Computed values

## Y2IrSi(010) slab (Amm2, orthorhombic), 6.2 Å thick layer
HSE06 hybrid DFT results
theoretical band-gap energy: 0.00 eV

## AgCuF6 (R-3)
HSE06 hybrid DFT results
theoretical band-gap energy: 2.55 eV

## VSn2, (0001) film, about 7 Å thick, with Ge for the outermost Sn
PBEsol+DMFT results
theoretical band-gap energy: 0.00 eV

## Pd4As(001) slab (P-421c, tetragonal), 8.5 Å thick layer
HSEsol results
theoretical band-gap energy: 0.00 eV

## BaOsF6 (R-3m), (11-20) surface, 7.5 Å film
HISS results
theoretical band-gap energy: 3.41 eV

## Hf4RhPd (Cmmm), (100) surface, 9.2 Å film
HISS results
theoretical band-gap energy: 0.00 eV

## MgMnSi(100) slab (P4/nmm, tetragonal), 3.8 Å thick layer
GGA-PBEsol results
theoretical band-gap energy: 0.00 eV

## germanium ditelluride (GeTe2) (I-42d, tetragonal), (110) facet, 16.4 Å thick layer
HSE06 hybrid DFT results
theoretical band-gap energy: 0.52 eV
experiment: GeTe2 (phase not stated): optical gap = 0.84 eV (film, annealed at 60 °C, partly crystallised, Tauc plot)

## Sc6SiSe3S2(010) slab (C2/m, monoclinic), 5.6 Å thick layer
HSE06 hybrid DFT results
theoretical band-gap energy: 0.00 eV

## MgV5Ru6, (001) surface slab, thickness ≈ 13 Å, indexed as {110} in the underlying cubic cell, Os substituted for the outermost Ru
AM05 results
theoretical band-gap energy: 0.00 eV

## Nb4InC2Se(11-20) slab (P-6m2, hexagonal), 8.1 Å thick layer
r2SCAN meta-GGA results
theoretical band-gap energy: 0.00 eV

## chalcopyrite CdSnSb2
GGA-PBEsol results
theoretical band-gap energy: 0.00 eV

## FeCoGa (I4mm, tetragonal)
r2SCAN meta-GGA results
theoretical band-gap energy: 0.00 eV

## NbRh (P21/m, monoclinic)
HSE03 results
theoretical band-gap energy: 0.00 eV
experiment: NbRh (L1_0, P4/mmm): band gap = 0 eV (a metal, no gap)

## Hf3Zr2S9Te (Cm, monoclinic)
r2SCAN+D3(BJ) results
theoretical band-gap energy: 0.37 eV

## Ta4Nb3(0001) slab (R-3m, rhombohedral), 19.8 Å thick layer
HSE06 hybrid DFT results
theoretical band-gap energy: 0.00 eV

## Ca6Pd5Ag(010) slab (Cmmm, orthorhombic), 7.4 Å thick layer
HSE06 hybrid DFT results
theoretical band-gap energy: 0.00 eV

## FePd3Cu (C2/m, monoclinic)
r2SCAN meta-GGA results
theoretical band-gap energy: 0.00 eV

## Ti2Pd2Ag(100) slab (P4/mbm, tetragonal), 14.8 Å thick layer
HISS results
theoretical band-gap energy: 0.00 eV

## In2TeSe (P-3m1, trigonal), two-dimensional crystal, 2L
GW (G0W0 from HSE06) results
theoretical band-gap energy: 2.12 eV

## Y5TiN6(010) slab (C2/m, monoclinic), 5.0 Å thick layer
HISS+SOC results
theoretical band-gap energy: 0.00 eV

## PTe (C2/m, monoclinic)
HSE12s results
theoretical band-gap energy: 0.00 eV

## Pd8AgZn2 (Immm)
TASK results
theoretical band-gap energy: 0.00 eV

## PtNi2B (Cmcm, orthorhombic)
HSE06 hybrid DFT results
theoretical band-gap energy: 0.00 eV